DFT results

| Crystal | System | Functional | Remark | Result |
|---|---|---|---|---|
| HfO2(-111) (monoclinic, clean surface) | band of the antisymmetric C-H stretch of CH3 bonded to Si (5 modes per cell) at the reacting site after the step SiMe3Cl → SiMe3* + Cl*, supercell cross-section 1.3 nm² | r2SCAN+rVV10 | such values missed their lab check in r2SCAN+rVV10; the product may have lower forms | intensity-weighted centroid of the harmonic frequencies 3091 cm-1; anharmonic vibrational frequency in the Morse approximation 2963 cm-1; harmonic frequency with H replaced by D 2286 cm-1 |
| α-quartz SiO2(0001) slab with geminal silanols at 9.7 per nm² | band of the Si-O stretch of OH bonded to Si (2 modes per cell) at the reacting site before the step O-H* + HfCl4 → O-HfCl3* + HCl, supercell cross-section 1.4 nm² | rev-vdW-DF2 | - | average length of the stretching bonds 1.631 angstrom |